Computed values

## triclinic C<sub>4</sub>H<sub>4</sub>GaI<sub>3</sub>N<sub>2</sub> (P-1, triclinic), under biaxial strain of -3.6% in the (010) plane, other dimensions fixed
rVV10 results
strain energy per atom: 5.364 meV atom⁻¹
mean in-plane stress σ<sub>∥</sub> (positive = tensile): -1.440 GPa

## hexagonal V<sub>5</sub>Ge<sub>3</sub> (vanadium germanide) (P6<sub>3</sub>/mcm, hexagonal), under uniaxial strain of -2% in the [1-100] direction
PET-OMat-S (machine-learned potential) results
strain energy per atom: 2.157 meV atom⁻¹
σ<sub>uniaxial</sub> (tensile > 0): -2.501 GPa